Calculations on a titanium dopant on an aluminum site in Al3Ru2 [I4/mmm, #139] (lowest of the nonequivalent sites, elemental-reference or zero-vacancy-energy bounds for the rich limits, equilibrium with other compounds disregarded) with optB86b-vdW on r²SCAN geometries (remark: not checked against measurements) yield a solution energy (Ru-rich, Ti from bulk Ti) of -1.58 eV and a solution energy (Al-rich, Ti from bulk Ti) of -0.46 eV.
Calculations on solute Fe atoms in Al (aluminum) [Fm-3m, #225] with PBEsol on r²SCAN geometries (remark: the same calculation in r2SCAN missed its lab check on differences between solutes) yield an equilibrium activation energy of diffusion by vacancies, from its most stable site of 2.05 eV.
With HSE06 on r²SCAN+rVV10 geometries, we obtain for polar orthorhombic (Pca21) HfO2 with Gd on 6.25% of the cation sites and compensating vacancies on 1.56% of the O sites ((001) film at -1% biaxial strain, one quasi-random Hf30Gd2O63 cell, lowest unconstrained path found for polarization reversal in 32 formula units) (remark: not checked against measurements; the path passes a structure below both polar states) a switching barrier of 33.2 meV per formula unit.
With PBEsol (partly with r²SCAN force constants) + T-matrix and Boltzmann transport, we obtain for a bromine dopant on an oxygen site in beta-gallium oxide [C2/m, #12] (O site (CN = 3, two octahedral Ga neighbors), defect charge +1, defect density 1e20 cm^-3, carrier scattering of phonons excluded, mean over crystal directions) (remark: the same calculation in r2SCAN missed its lab check on dopants that give free carriers) a lattice thermal conductivity at 300 K (with only the defect's mass change) of 15.8 W/(m K).
Calculations on a vacancy on the In sublattice of bixbyite indium oxide (In site with C2 symmetry, charge state -3) with PBEsol (partly with r²SCAN force constants) + T-matrix (remark: not checked against measurements; the defect's scattering is probably a little low; a charged defect's resonance can depend on the cell's size; the change in the bonds probably reaches beyond the atoms calculated; a lower structure may have been missed; this charge state may not be the stable one) yield a lowest resonant phonon-scattering frequency (sharp or broad, from the scattering phase shifts) of 4.6 THz.
Calculations on antipolar orthorhombic (Pbca) ZrO2 with Ca on 3.12% of the cation sites and W on 3.12% of the cation sites (stress-free, one quasi-random Zr30CaWO64 cell) with r²SCAN+rVV10 yield an effective coordination number of Ca of 6.8, a mean bond length of Ca of 2.308 Å, an effective coordination number of Zr of 6.8, a mean bond length of Zr of 2.147 Å, an effective coordination number of W of 6.6 and a mean bond length of W of 1.982 Å.
Calculations on the reaction Si2H6* → 2 SiH3* on Co/Si-terminated CoSi(100) precovered with 1.3 iPr-amd per nm² (1.56 nm² cell, iPr-amd: N,N'-diisopropylacetamidinate) with rev-vdW-DF2 (remark: not checked against measurements; it may split as it lands) yield a reaction energy (each species adsorbed separately) of -0.60 eV.
Calculations on the reaction ZnEt2 → ZnEt* + Et* (dissociative adsorption) on clean (110) surface of Cu (surface cell area 1.08 nm²) with transition-state theory on rev-vdW-DF2//r²SCAN+rVV10 (remark: r2SCAN+rVV10 missed its lab check on barriers) yield a log10 of the rate constant of crossing the barrier in s⁻¹ (from the adsorbed state, 100 °C) of 11.3, a log10 of the rate constant of crossing the barrier in s⁻¹ (from the adsorbed state, 200 °C) of 11.6, a log10 of the rate constant of crossing the barrier in s⁻¹ (from the adsorbed state, 300 °C) of 11.8 and a log10 of the rate constant of crossing the barrier in s⁻¹ (from the adsorbed state, 400 °C) of 12.0.
With ωB97M-V/SMD//B3LYP-D4, we obtain for aqueous Ge-O scission with H3PO4 as the etching species (Ge(OH)2F-OSiH3 cluster for SiGe oxide) (microsolvated by 3 extra waters, 1 mol/L etchant, associative route) (remark: this method missed its lab check) a Gibbs energy barrier at 25 °C (largest rise from the reactants or any minimum reached first) of 56.9 kJ/mol and a log10 of the Eyring rate per bond in s⁻¹ (25 °C, 1 mol/L of etchant) of 2.8.
With LAK on r²SCAN geometries, we obtain for a Zn atom (bonded to 4 O and 1 H; to 5 O without the defect; 2.22 Å from the defect) at an O vacancy holding one H (charge +1; as H on metal; the missing O was bonded to 2 In and 2 Zn; nearest metals In at 1.8 Å, In at 2.1 Å, Zn at 2.4 Å, Zn at 2.7 Å and Zn at 2.9 Å) in amorphous In-Ga-Zn oxide (In:Ga:Zn = 5:1:6) (remark: such values missed their lab check; a learned potential made the glass; includes a lasting rearrangement of the glass) a quadrupole coupling C_Q of ⁶⁷Zn of 19.1 MHz.
With LAK on r²SCAN geometries, we obtain for an O atom (bonded to 4 Zn; 2.92 Å from the defect) at an O vacancy holding one H (charge -1; as H on metal; the missing O was bonded to 1 In and 3 Zn; nearest metals Zn at 1.9 Å, Zn at 2.0 Å, Zn at 2.1 Å, In at 2.6 Å and Zn at 3.1 Å) in a-In-Zn-O (cation ratio In:Zn = 1:5) (remark: such values missed their lab check; a learned potential made the glass; metals trap two of the electrons, and in HSE06 such forms are almost never as stable as charge +1) a quadrupole coupling C_Q of ¹⁷O of 0.51 MHz.
With HSE06, we obtain for missing O atom with F added, near the boundary of amorphous HfO2 on amorphous Al2O3 (at a depth of 1.9 Å in amorphous HfO2 from interface 1) (remark: one site in one model; this method missed its lab check) an isotropic Hf-177 hyperfine coupling of the atom with the most spin (charge state 0) of 221.3 MHz.